r2SCAN gives Ti3B2 (Pmn2_1, #31) a calculated density of 4.59 g/cm^3, an energy above the convex hull of competing phases of 6 meV per atom, a cohesive energy Ec of 6.00 eV per atom and an electronic density of states at the Fermi level N(EF) of 0.53 per eV per atom. r2SCAN predicts that Au2Al3Si5 (P2_1/m, #11) has an atomic volume of 19.1 Å³ per atom. r2SCAN predicts that a WFeB(101) slab (Pnma, #62) has a work function of 4.53 eV. r2SCAN gives a CeFe2BeB5(101) slab (Imm2, #44) a surface energy γ of 2.20 J m-2. r2SCAN+rVV10 gives HfSbSiSe6 (P-1) an atomic volume of 27.5 Å³ per atom. r2SCAN+U predicts that Ru2VO4F2 (Pc) has a site magnetic moment (max.) of 1.46 μB, a Js of 0.24 T and an energy gain of the FM state over the most stable alternative spin configuration of -39.8 meV per magnetic atom. r2SCAN predicts that antiperovskite Sr3SbN has an atomic volume of 27.9 Å³ per atom. r2SCAN+rVV10 gives Ge5Se4S (Pnma, #62) a calculated density of 5.11 g/cm^3, an energy above the convex hull of competing phases of 18 meV per atom and a cohesive energy Ec of 3.65 eV per atom. PBEsol predicts that CoPd2Se2 (Ibam, #72) has a shear modulus μ of 52 GPa and a Young's modulus E of 140 GPa. r2SCAN+rVV10 predicts that CuAsF5 (P2_1, #4) has a site magnetic moment (max.) of 0.74 μB, a Js of 0.00 T and an energy gain of the FM state over the most stable alternative spin configuration of -28 meV per magnetic atom. r2SCAN gives Sc6MnNi (P2_1/m, #11) a formation enthalpy of -0.13 eV per atom. r2SCAN+U predicts that Fe9F29 (P6_3/m, #176) has an atomic volume of 13.3 Å³ per atom. r2SCAN gives SrCa2Fe6As6 (C2/m, #12) a site magnetic moment (max.) of 2.82 μB, a Js of 0.00 T, an absolute value of the spin polarization at EF of 0.00 % and an energy gain of the FM state over the most stable alternative spin configuration of -173 meV per magnetic atom. r2SCAN predicts that CsLiFe2Se4 (Pma2, #28) has a magnetization M of 0.00 Bohr magnetons per atom. r2SCAN gives Zr7C2 (R3m, #160) an atomic volume of 19.6 Å³ per atom. r2SCAN+rVV10 gives ZrSeF2 (P2/m, #10) a theoretical smallest direct gap of 1.24 eV.